First-principles data

formula  case  functional  remark  O 1s core ionization energy (relative to the vacuum level of the surface with no adsorbate, calibrated using one experimental peak) [eV]  oxygen 1s core-electron binding energy shift (ΔCEBE) from the same level in the substrate [eV]
amorphous SiO2 with 4.1 Si-CH3 per nm²  O atom (in CH2O2; bonded to C, and to Si of the surface) of reacted HCOOH (turned into C2H5O2 (with CH3 from the slab, on Si)), coverage 0.69 per nm²  HSE06 ΔSCF on r2SCAN+rVV10 geometries  its lab check passed, but had no case like this; one small patch, and a learned potential made the glass; other products may be lower  537.40  0.12